tin dopant replacing silicon at site 1 of atomic plane 3 (coordinated by 4 Si) at the interface between silicon and amorphous Mo₀.₃₃Si₀.₆₇, sample 3
functional: HSE06 + SOC
segregation energy from the bulk: 0.21 eV
shift of the electron barrier: -0.087 eV

S-doped a-Ti₀.₅₀Si₀.₅₀/Si contact (wide sample 9, dopant on Si site 8 in the film, next to 5 Ti + 3 Si)
functional: r²SCAN (VASP, relaxed, k points: 3)
segregation energy from the bulk: -2.14 eV
shift of the electron barrier: 0.019 eV
volume added by the dopant: 8.01 Å³

phosphorus dopant replacing silicon at site 1 of atomic plane 5 (coordinated by 4 Si) at the interface between silicon and amorphous Ti₀.₃₃Si₀.₆₇, sample 1
functional: r²SCAN (VASP, unrelaxed, k points: 2)
segregation energy from the bulk: -0.33 eV
shift of the electron barrier: -1.014 eV

antimony interstitial at site 1 (4 Ti and 5 Si neighbours) in an amorphous Ti₀.₅₀Si₀.₅₀ contact layer on silicon (sample 23)
functional: HSE06 (our DFT code, unrelaxed, k points: 2, spin orbit: False)
segregation energy from the bulk: 0.06 eV
shift of the electron barrier: -0.140 eV

boron dopant replacing silicon at site 3 of atomic plane 4 (coordinated by 4 Si) at the interface between silicon and amorphous Ti₀.₅₀Si₀.₅₀, sample 6
functional: r²SCAN (our DFT code, on VASP's structure)
segregation energy from the bulk: -0.3 eV
shift of the electron barrier: 0.684 eV

boron interstitial at site 1 (3 Ti and 5 Ge neighbours) in an amorphous Ti₀.₅₀Ge₀.₅₀ contact layer on germanium (sample 2)
functional: HSE06 (VASP, unrelaxed, k points: 2)
segregation energy from the bulk: -0.93 eV
shift of the electron barrier: -0.100 eV

P for Si in plane 2 (site 2, with 1 Co and 4 Si as neighbours) at a contact of amorphous Co0.50Si0.50 on Si, sample 1
functional: r²SCAN (VASP, relaxed)
segregation energy from the bulk: -0.77 eV
shift of the electron barrier: -0.140 eV
volume added by the dopant: -0.851 Å³

Ga-for-Si substitution in layer 2 of a-Ti₀.₅₀Si₀.₅₀/Si interface sample 14 (site 3, NN: 2 Ti + 4 Si)
functional: r²SCAN (VASP, unrelaxed, k points: 4)
segregation energy from the bulk: -1.24 eV
shift of the electron barrier: 0.140 eV